DFT results

Task: estimate the r2SCAN+rVV10 result for orthorhombic IrSi(011) deposited on orthorhombic Ca$_2$Ga$_2$O$_5$(010).
Answer: shortest distance across 1.67 Å and interface dipole 0.978 eV

Task: estimate the r2SCAN+rVV10 with HSE06 band edges result for the hexagonal MoSe$_2$(0001)/hexagonal ZnO(0001)A interface.
Answer: valence offset (film less substrate) 0.334 eV and conduction offset (film less substrate) -0.786 eV

Task: estimate the r2SCAN+rVV10 with HSE06 band edges result for a film of fcc Ag(110) on orthorhombic Ag2BaSnSe4(001), coincidence cell 2 (remark: this method failed a lab check: a barrier's change between two metals on one substrate).
Answer: electron barrier 0.660 eV and hole barrier 0.213 eV

Task: estimate the r2SCAN+rVV10 result for Pbcn Mo2C(111) on Pm-3m MgPd(110).
Answer: work of separation 2.91 J/m², shortest distance across 2.12 Å and contact potential -0.0439 eV

Q: What does r²SCAN give for the Ca-Zn-Al compound CaZn$_2$Al$_4$ (space group Cmmm, no. 65)?
A: The computed band gap is 0.0 eV.

Task: estimate the r2SCAN+rVV10 result for cubic Ag(110) deposited on rhombohedral RbSmS$_2$(10-14).
Answer: shortest distance across 2.54 Å and interface dipole 1.36 eV

Task: estimate the r2SCAN+rVV10 result for cubic Au(111) deposited on TiSi$_2$(111) [Fddd].
Answer: work of separation 2.12 J/m², shortest distance across 2.34 Å and contact potential 0.625 eV

Task: estimate the r²SCAN result for Cd$_2$SeTe(110) contacted by Au.
Answer: interface energy 0.664 J/m²

Task: estimate the r²SCAN result for tantalum cobalt silicide (Ta$_2$CoSi$_2$) (space group C2/m, no. 12).
Answer: shear modulus 129 GPa and Young's modulus 325 GPa

Task: estimate the r2SCAN+rVV10 result for P63/mmc ScTe(10-10) on P63/mmc Ti2AlC(0001).
Answer: work of separation 1.75 J/m², shortest distance across 2.66 Å and contact potential -1.22 eV

Q: What does r2SCAN with HSE06 band edges give for InAs(001) contacted by Mg (remark: this method failed a lab check: a barrier's change between two contacts on one III–V crystal; this method failed a lab check: a barrier's change between two nitrides or other such compounds on Si or Ge)?
A: The electron barrier is -0.723 eV and the hole barrier is 0.973 eV.

Q: What does r2SCAN+rVV10 with HSE06 band edges give for Fm-3m Cs2TeCl6(100) on I-42m Zr3GeO8(001)?
A: The valence offset (film less substrate) is 1.43 eV and the conduction offset (film less substrate) is -1.10 eV.

Task: estimate the HSE06 with r2SCAN's spin-orbit shift result for PtS$_2$/ZrS$_2$ bilayer.
Answer: computed lower sheet's gap 1.98 eV and computed upper sheet's gap 2.62 eV

Q: What does r2SCAN+rVV10 give for orthorhombic Ga(001) deposited on cubic HfC(100)?
A: The work of separation is 1.79 J/m², the shortest distance across is 2.01 Å and the contact potential is 0.0745 eV.

Q: What does r2SCAN+rVV10 give for Pm-3m KMgH3(110) on Pnma CaTiO3(001)?
A: The work of separation is 1.97 J/m², the shortest distance across is 1.98 Å and the interface dipole is -0.0642 eV.

Task: estimate the r²SCAN result for AlAs(110) contacted by Mo.
Answer: interface energy 1.40 J/m²